{"compound": "epsilon-Au₃In", "system": "(001) biaxial strain, ε = +1.5%", "method": "DFT (r2SCAN)", "longest distance from In to its first shell of neighbours [Å]": 3.056, "strain normal to the (001) plane [%]": -2.234}
{"compound": "monoclinic In₂GaAlP₄", "space_group": "Cm, no. 8", "system": "(100) biaxial strain, ε = -3.6%", "method": "DFT (r2SCAN)", "longest distance from In to its first shell of neighbours [Å]": 2.542, "strain normal to the (100) plane [%]": 1.983}
{"compound": "monoclinic InGaAl₄N₃P₃", "space_group": "Cm, no. 8", "system": "uniaxially strained by +1.5% along [100]", "method": "DFT (r2SCAN)", "longest distance from In to its first shell of neighbours [Å]": 2.518, "mean transverse strain [%]": -0.394}
{"compound": "KInS", "space_group": "P21/m", "system": "+3% biaxial strain in the (001) plane", "method": "DFT (r2SCAN)", "longest distance from In to its first shell of neighbours [Å]": 2.915, "strain normal to the (001) plane [%]": -1.887}
{"compound": "monoclinic ScInAl₂N₄", "space_group": "C2/m, no. 12", "system": "(100) biaxial strain, ε = -0.8%", "method": "DFT (r2SCAN)", "longest distance from In to its first shell of neighbours [Å]": 2.263, "strain normal to the (100) plane [%]": 0.277}
{"compound": "orthorhombic Ga₂InAsSb₂", "space_group": "Imm2, no. 44", "method": "DFT (r2SCAN)", "longest distance from In to its first shell of neighbours [Å]": 2.790}
{"compound": "MgCu2In2S5", "space_group": "Cm", "system": "+1.5% biaxial strain in the (010) plane", "method": "DFT (r2SCAN)", "longest distance from In to its first shell of neighbours [Å]": 2.539, "strain normal to the (010) plane [%]": -1.166}
{"compound": "monoclinic Pd₂InF₈", "space_group": "C2/m, no. 12", "system": "uniaxially strained by +1% along [010]", "method": "DFT (r2SCAN)", "longest distance from In to its first shell of neighbours [Å]": 2.093, "mean transverse strain [%]": -0.352}
{"compound": "monoclinic Pd₄AuIn", "space_group": "C2/m, no. 12", "system": "P = 3 GPa", "method": "DFT (r2SCAN)", "longest distance from In to its first shell of neighbours [Å]": 2.866, "change in volume [%]": -1.750}
{"compound": "orthorhombic In₅GaP₄Sb₂", "space_group": "C222, no. 21", "system": "uniaxially strained by +0.5% along [010]", "method": "hybrid DFT (HSE06)", "longest distance from In to its first shell of neighbours [Å]": 2.772, "mean transverse strain [%]": -0.171}
{"compound": "orthorhombic ordered InAs₀.₄Sb₀.₆", "space_group": "Imm2, no. 44", "method": "DFT (r2SCAN)", "longest distance from In to its first shell of neighbours [Å]": 2.839}
{"compound": "monoclinic In₄Sn", "space_group": "C2/m, no. 12", "system": "(001) biaxial strain, ε = -0.75%", "method": "DFT (r2SCAN)", "longest distance from In to its first shell of neighbours [Å]": 3.747, "strain normal to the (001) plane [%]": 0.424}
{"compound": "orthorhombic InB₄N₅", "space_group": "Imm2, no. 44", "method": "DFT (r2SCAN)", "longest distance from In to its first shell of neighbours [Å]": 2.057}
{"compound": "monoclinic InGaAl₂P₂Sb₂", "space_group": "P2, no. 3", "system": "(001) biaxial strain, ε = +2.4%", "method": "hybrid DFT (HSE06)", "longest distance from In to its first shell of neighbours [Å]": 2.762, "strain normal to the (001) plane [%]": -2.309}
{"compound": "monoclinic InAl₄As₂Sb₃", "space_group": "Cm, no. 8", "system": "uniaxially strained by -1% along [010]", "method": "hybrid DFT (HSE06)", "longest distance from In to its first shell of neighbours [Å]": 2.792, "mean transverse strain [%]": 0.251}
{"compound": "Ag2In", "space_group": "Cmcm", "system": "+1.5% biaxial strain in the (001) plane", "method": "DFT (r2SCAN)", "longest distance from In to its first shell of neighbours [Å]": 3.169}
{"compound": "In2GaAlAs3P", "space_group": "Cm", "system": "-2% biaxial strain in the (001) plane", "method": "hybrid DFT (HSE06)", "longest distance from In to its first shell of neighbours [Å]": 2.648, "strain normal to the (001) plane [%]": 1.623}